The band of the Si-Cl stretch of Cl bonded to Si (the lower in wavenumber of 2 such; 2 modes per cell) at the reacting site after the step SiH2Cl2(g) → SiH2Cl* + Cl* (at the two atoms of one dimer (bare Si and bare C)) on Si(001)-(2×1) surface terminated with hydrogen except at the reaction site (in-plane cell area of 2.4 nm²) was studied in rev-vdW-DF2 (remark: the product may have lower forms; less sure, as it couples to atoms that were held), where its intensity-weighted average harmonic wavenumber equals 498 1/cm.
The band of the umbrella of CH3 bonded to C (one mode per cell) at the reacting site after the step O-H* + Si(nPr)Cl3 → O-Si(nPr)Cl2* + HCl on α-cristobalite SiO2(101) with 4.9 single silanols per nm² (1.6 nm² cell) was studied in r2SCAN+rVV10 (remark: such values missed their lab check in r2SCAN+rVV10; the product may have lower forms), where its vibrational frequency in the harmonic approximation equals 1393 1/cm.